Computed values

Task: estimate the BEEF-vdW result for Y(Sc) (site 1 of 2) in CaSc₄Se₅ (C2/m) (1 in 12) (remark: doubtful: it includes the strain energy of another functional's geometry).
Answer: substitution energy -0.3 eV

Q: What does DFT (PBEsol) give for Ge substituting for Cr (12-fold site) in Cr23C6 (Fm-3m) (1 in 23)?
A: The substitution energy is -0.9 eV.

Task: estimate the r2SCAN+D3(BJ) result for S(Se) in Sr₃SeTe₂ (C2/m) (1 in 5) (remark: doubtful: it includes the strain energy of another functional's geometry).
Answer: substitution energy -0.1 eV

Q: What does DFT (PBEsol) give for Si(As) in In₃AsSSe₂ (Pmn2₁) (1 in 4)?
A: The substitution energy is 1.3 eV.

Task: estimate the r2SCAN meta-GGA result for Sb(Mg) in orthorhombic magnesium silicon nitride (Pna2₁) (1 in 8).
Answer: substitution energy 6.9 eV

Q: What does MACE-MPA-0 (machine-learned potential) give for In(Sn) (site 2 of 3) in ordered Sn₀.₇₅Ge₀.₂₅S₀.₇₅Se₁.₂₅ (P3m1) (1 in 12) (remark: doubtful: it includes the strain energy of another functional's geometry)?
A: The substitution energy is 0.2 eV.

Task: estimate the HSE06 hybrid DFT result for Ca substituting for La in fergusonite LaNbO4 (C2/c) (1 in 4) (remark: doubtful: it includes the strain energy of another functional's geometry).
Answer: substitution energy 5.1 eV

Q: What does TM give for Ta(Al) in NiAl₂O₄ (nickel(II) aluminate) (I4₁/amd) (1 in 8) (remark: doubtful: it includes the strain energy of another functional's geometry)?
A: The substitution energy is 1.3 eV.

Q: What does r2SCAN meta-GGA give for Pb substituting for Ge (site 3 of 3) in CaGeO3 wollastonite (P-1) (1 in 6)?
A: The substitution energy is 3.6 eV.

Q: What does PET-OMat-S (machine-learned potential) give for Ag(In) in Ca₈PtIn₂ (P-1) (1 in 6)?
A: The substitution energy is 0.7 eV.

Task: estimate the PET-MAD-S 1.6 (machine-learned potential) result for Hg(Al) in B2 PdAl (Pm-3m) (1 in 16).
Answer: substitution energy 1.5 eV

Q: What does PET-OMat-S (machine-learned potential) give for Nb(Zr) (6-fold site) in Sc₂Zr₃C₄ (C2/m) (1 in 9)?
A: The substitution energy is 0.2 eV.

Q: What does BEEF-vdW give for Sc(Nb) (site 2 of 3) in Nb₅Ir₄Zn (P4/mmm) (1 in 20) (remark: doubtful: it includes the strain energy of another functional's geometry)?
A: The substitution energy is -0.1 eV.

Task: estimate the HSE06 hybrid DFT result for Se(S) (6-fold site) in BaHfS₃ (barium hafnium sulfide) (Cmmm) (1 in 18).
Answer: substitution energy 0.4 eV

Task: estimate the DFT (PBEsol) result for Ge(Sn) in Sr₂Pt₄Ga₃Sn (P-4m2) (1 in 4).
Answer: substitution energy -0.1 eV

Q: What does r2SCAN meta-GGA give for Cd(Ga) in Ru₃FeGa₂ (P4/mmm) (1 in 8)?
A: The substitution energy is 2.0 eV.